First-principles data

Q: What does DFT (r2SCAN) give for V_{As}-N_{As} in zinc-blende gallium arsenide (charge +3, Cs symmetry)?
A: The minimum N-Ga bond distance at the defect in the 64-site cell with one k-point is 1.968 Å and the total spin magnetic moment is 0 μ_B.